First-principles data

| compound | case | functional | remark | thermochemical threshold at 0 K [eV] |
|---|---|---|---|---|
| the gas-phase dissociative electron attachment e⁻ + AlCl3(OH2) → AlCl2(OH2)⁻ (as loosely held pieces) + Cl | - | PBE0-D3(BJ)//ωB97X-D3(BJ) | not checked against measurements | 3.24 |
| gas-phase dissociative ionization e⁻ + Ru(allyl)Cl(CO)3 → Ru(allyl)(CO)3 + Cl⁺ + 2 e⁻ | - | ωB97M-V//ωB97X-D3(BJ) | not checked against measurements | 16.52 |
| e + GeHI<sub>2</sub> → I + GeHI+ + 2e (dissociative ionization, gas phase) | - | PBE0-D3(BJ)//ωB97X-D3(BJ) | not checked against measurements | 10.42 |
| gas-phase dissociative ionization e⁻ + Ru(EtCp)Et(CO) → RuEt(CO) + EtCp⁺ + 2 e⁻ | - | ωB97M-V//ωB97X-D3(BJ) | not checked against measurements; a ground state's spin is unsure | 12.04 |
| gas-phase dissociative ionization e⁻ + SiMe3(iPr) → SiMe3 + iPr⁺ + 2 e⁻ | - | r²SCAN-D4//ωB97X-D3(BJ) | not checked against measurements | 10.65 |
| gas-phase ion-pair dissociation e⁻ + BiBr<sub>2</sub> → BiBr⁺ + Br⁻ + e⁻ | - | B2GP-PLYP-D3(BJ)//ωB97X-D3(BJ) | not checked against measurements | 7.03 |
| gas-phase dissociative electron attachment e⁻ + Ta(NtBu)Cl → Ta(NtBu)⁻ + Cl | - | B2GP-PLYP-D3(BJ)//ωB97X-D3(BJ) | not checked against measurements; spin-contaminated | 4.29 |
| gas-phase dissociative electron attachment e⁻ + BMeEt → BMe + C2H5⁻ | - | ωB97M-V//ωB97X-D3(BJ) | not checked against measurements | 3.20 |
| gas-phase dissociative electron attachment e⁻ + SiH3(OSiMe3) → SiH2(OSiMe3) + H⁻ | - | B2GP-PLYP-D3(BJ)//ωB97X-D3(BJ) | not checked against measurements | 3.34 |
| gas-phase dissociative electron attachment e⁻ + BCl(NEt2) → BCl⁻ + NEt2 | - | ωB97M-V//ωB97X-D3(BJ) | not checked against measurements | 3.65 |
| gas-phase dissociative ionization e⁻ + InMe(NMe2)2 → InMe(NMe2) + NMe2⁺ + 2 e⁻ | - | ωB97M-V//ωB97X-D3(BJ) | not checked against measurements; a ground state's spin is unsure; the ion is taken intact, though it has a lower isomer | 11.32 |
| dissociative attachment process e + CHFCl<sub>2</sub> → H⁻ + CFCl<sub>2</sub> in the gas phase | - | CCSD(T)//ωB97X-D3(BJ) | not checked against measurements | 3.43 |
| the gas-phase ion-pair formation e⁻ + TaFCl3 → TaCl3⁺ + F⁻ + e⁻ | - | r²SCAN-D4//ωB97X-D3(BJ) | not checked against measurements | 10.16 |
| the gas-phase ion-pair formation e⁻ + Ag(dmae) → Ag⁻ + dmae⁺ (rearranged) + e⁻ | dmae: 2-dimethylaminoethoxo | ωB97M-V//ωB97X-D3(BJ) | not checked against measurements | 6.03 |
| the gas-phase dissociative electron attachment e⁻ + GaMe(PH3) → Ga(PH3) + CH3⁻ | - | ωB97M-V//ωB97X-D3(BJ) | not checked against measurements | 2.57 |
| gas-phase ion-pair formation e⁻ + SiH(NEt2)2 → Si(NEt2)2⁺ + H⁻ + e⁻ | - | r²SCAN-D4//ωB97X-D3(BJ) | not checked against measurements | 8.24 |
| gas-phase ion-pair dissociation e⁻ + MoOS → MoS⁺ + O⁻ + e⁻ | - | r²SCAN-D4//ωB97X-D3(BJ) | not checked against measurements | 12.40 |
| e + MoF(OH) → F + Mo(OH)+ + 2e (dissociative ionization, gas phase) | - | r²SCAN-D4//ωB97X-D3(BJ) | not checked against measurements | 13.15 |
| electron ionization of gaseous Cu(OH)<sub>2</sub> with neutral loss of Cu(OH) to leave OH⁺ and 2 free electrons | - | CCSD(T)//ωB97X-D3(BJ) | not checked against measurements | 15.85 |
| reaction MoOCl(NH<sub>2</sub>)(g) + e⁻ → MoOCl(g) + NH<sub>2</sub>⁻(g) | - | PBE0-D3(BJ)//ωB97X-D3(BJ) | not checked against measurements; a ground state's spin is unsure | 3.11 |
| gas-phase dissociative ionization e⁻ + InMe(NHtBu) → In(NHtBu) + CH3⁺ + 2 e⁻ | - | PBE0-D3(BJ)//ωB97X-D3(BJ) | not checked against measurements | 10.79 |
| the gas-phase dissociative electron attachment e⁻ + SiCl2(OtBu) → SiCl(OtBu)⁻ + Cl | - | ωB97M-V//ωB97X-D3(BJ) | not checked against measurements | 2.31 |
| the gas-phase dissociative electron attachment e⁻ + Si(SiH3)2 → Si(SiH3)⁻ + SiH3 | - | PBE0-D3(BJ)//ωB97X-D3(BJ) | not checked against measurements | 0.81 |
| gas-phase ion-pair process e⁻ + GeH<sub>2</sub>(OH)<sub>2</sub> → GeH<sub>2</sub>(OH)⁺ + OH⁻ + e⁻ | - | r²SCAN-D4//ωB97X-D3(BJ) | not checked against measurements | 10.30 |